Calculated properties

Formula, Case, Theory, Remark, Residual energy change ΔE (relaxed slab and departed species at rest minus unperturbed slab and free projectile) [eV]
Cl-terminated Si(100)-(2×1) (one Cl per dimer atom), "one impact of a neutral 25 eV Ne atom, at normal incidence onto a 0 K slab, aimed 0.1 Å from the highest Si, flight line 0.75 Å from Cl (height 1.9 Å above the top) and 0.10 Å from Si (at the top)", r2SCAN+rVV10 on r2SCAN geometries, "not checked against measurements; one trajectory, not a mean", 6.92